{"formula": "baryte (barium sulphate)", "case": "(001)-oriented surface, 3.6 Å film", "xc": "SevenNet-0+D3(BJ) (machine-learned potential)", "surface energy γ [J m-2]": 0.5}
{"formula": "MgCd3Zn2S6", "case": "(10-10)-oriented film, about 12 Å thick ({11-20} on the underlying hexagonal axes)", "xc": "r2SCAN", "conduction band minimum below the vacuum level [eV]": 3.8}
{"formula": "LiZrRhPb", "sg": "F-43m", "case": "(110)-oriented surface, 9.2 Å film", "xc": "PBEsol", "surface energy γ [J m-2]": 1.6}
{"formula": "YRhGa", "sg": "Pnma", "case": "(010)-oriented surface, 8.5 Å film", "xc": "PBEsol", "surface energy γ [J m-2]": 1.5}
{"formula": "Ag2HgGeS2Se2", "sg": "C2", "case": "neutral sulfur antisite on the selenium site, 32-atom cell", "xc": "HSE06", "average outward movement of the atoms coordinating the defect site [Å]": -0.095, "maximum displacement of a host atom from its unrelaxed position [Å]": 0.175}
{"formula": "MnFeAl", "sg": "P4/nmm", "xc": "r2SCAN", "remark": "doubtful", "atomic volume [Å³ per atom]": 13}
{"formula": "Y3PdAl3Si2", "sg": "P-62m", "xc": "PET-OMat-S (machine-learned potential)", "formation energy [eV atom⁻¹]": -0.8}
{"formula": "HfVSnS6", "sg": "Cm", "case": "two-dimensional crystal, 1 layer", "xc": "r2SCAN+D3(BJ)", "formation energy [eV atom⁻¹]": -1.0}
{"formula": "iridium", "sg": "I4/mmm", "xc": "TM", "density of states within about 0.4 eV of the Fermi energy [states/eV per atom]": 0.967}
{"formula": "ordered Cs0.6Li0.4Br", "sg": "Imm2", "case": "neutral missing bromine atom (14-fold site), 30-atom cell", "xc": "r2SCAN+rVV10", "total spin moment per cell [Bohr magnetons]": 1, "highest spin magnetic moment among all atomic sites [Bohr magnetons]": 0.046}
{"formula": "LaAu2GaSi", "sg": "P4/nmm", "case": "neutral Ga-on-La antisite, 40-atom cell", "xc": "OFR2", "density of states within about 0.4 eV of the Fermi energy [states/eV per atom]": 0.400}
{"formula": "Ti2GeO6", "sg": "P42/mnm", "case": "(001)-oriented surface, 4.4 Å film", "xc": "HSE06", "surface energy γ [J m-2]": 2.3}